First-principles data

LiAlO2 (P4mm) (on the lattice of LiGaO2) was studied in rev-vdW-DF2, where its calculated band gap equals 0.60 eV.

Within HSE06@PBE, orthorhombic ZnGeN₂ (Pna2₁) is found to have a calculated band gap of 2.99 eV. Measurements on ZnGeN2 (Pna21) find a band gap of 3.4 eV (photoluminescence).

SrPbHf2O6 (Amm2) was studied in SevenNet-0 (machine-learned potential), where its bulk modulus B equals 131 GPa.

Ba₂HgB₂O₆ (R3̄m) was studied in DFT-r2SCAN, where its lattice parameter a equals 5.479 Å, its c lattice constant equals 17.90 Å, its D_calc equals 6.344 g/cm3 and its average nearest-neighbor distance equals 1.732 Å.

Within DFT-PBEsol, AgLi₂CuS₂ (P6̄m2) (cell parameters taken from NaLi₂CuS₂) is found to have an average nearest-neighbor distance of 2.558 Å and a mean Ag-site bond distance (CN = 3) of 2.420 Å.

Within HSE03, a two-dimensional (2D) nanosheet of PbMnCl₂I₂ (in-plane strain: +4.8%, biaxial) is found to have a largest local spin magnetic moment μ_spin of 4.568 μB.

Within DFT-r2SCAN, In₄PAsSb₂ (R3m) (-1.5% biaxial strain parallel to (0001), zero out-of-plane strain) (remark: doubtful) is found to have a mean density of states in a window of roughly ±0.2 eV centred on E_F of 0.027 states/eV per atom.

Within PET-OMAD-S (machine-learned potential), Al3InP4 (P-43m) (+1% uniaxial strain along [001], other dimensions held) is found to have a lowest zone-center optical phonon frequency (negative if imaginary) of 84.26 cm^-1.

LaYAl2O6 (P4/mmm) was studied in MACE-MPA-0 (machine-learned potential), where its C44 equals 135.9 GPa.

CsSnI₂Br perovskite (P4/mmm) was studied in DFT (LDA), where its calculated band gap equals 0.32 eV. As measured, CsSnI2Br (phase not stated) has an optical gap of 1.37 eV (Tauc plot).

δ-WN was studied in DFT-PBEsol, where its lattice parameter a equals 2.839 Å, its c lattice constant equals 2.881 Å, its D_calc equals 16.33 g/cm3, its average nearest-neighbor distance equals 2.182 Å and its shortest interatomic distance involving W equals 2.182 Å. In the lab, WN (P-6m2) shows a = 2.893, c = 2.826 Å (hexagonal, WC type (Bh), possibly oxygen-containing) and a density of 15940 kg/m³ (hexagonal).

Mn₅FeGe₂ (Amm2) was studied in DFT-PBEsol, where its mean density of states in a window of roughly ±0.2 eV centred on E_F equals 0.822 states/eV per atom, its spin polarization around the Fermi energy equals 23.02 % and its largest local spin magnetic moment μ_spin equals 1.610 μB.